Computed values

Within PET-MAD-S 1.6 (machine-learned potential), the intermetallic Ta2Ga3 (100) surface in P4/m, No. 83 (thickness t = 15.8 Å) is found to have a surface energy γ of 1.98 J m⁻².
The (100) surface of PdNiGe2 (palladium nickel germanide) in Pmn2_1, No. 31 (thickness t = 5.3 Å) was studied in DFT (r2SCAN) (remark: doubtful: it includes the strain energy of another functional's geometry), where its surface energy γ equals 1.23 J m⁻².
The (11-20) surface of La3ScGe3 (lanthanum scandium germanide) in P-6m2, No. 187 (thickness t = 9.4 Å) was studied in DFT (r2SCAN), where its surface energy γ equals 1.05 J m⁻².
In the lab, Bi (phase not stated) shows a mean surface energy of 0.55 J/m² (523 K, approximate value). Within AM05, the rhombohedral Bi (11-20) surface (thickness t = 9.1 Å) (remark: doubtful: it includes the strain energy of another functional's geometry) is found to have a surface energy γ of 0.34 J m⁻².